| Formula | Space group | Theory | DD-r2SCANH minimum direct gap minus fundamental gap [eV] |
|---|---|---|---|
| ScInS3 | Fddd | DD-r2SCANH with spin-orbit coupling | 0.21 |